Computed values

| Formula | Symmetry | System | Functional | Remark | E_f [eV atom⁻¹] |
|---|---|---|---|---|---|
| monoclinic Ag2Ga2SSe3 | No. 5 | - | PET-OMat-S (machine-learned potential) | - | -0.47 |
| PdAg4Sn | C2/m | - | mBEEF | doubtful: it includes the strain energy of another functional's geometry | -0.11 |
| ScHfAu4 | C2/m | - | HSE06 hybrid DFT | doubtful: it includes the strain energy of another functional's geometry | -0.76 |
| monoclinic BiS2Sb3Te4 | No. 6 | ultrathin sheet, layer number N = 1 | DFT-LDA | doubtful: it includes the strain energy of another functional's geometry | -0.13 |